| formula | symmetry | method | electrical resistivity at 300 K [micro-ohm cm] |
|---|---|---|---|
| WTaRh6 | P-6m2 | DFT-PBEsol | 13 |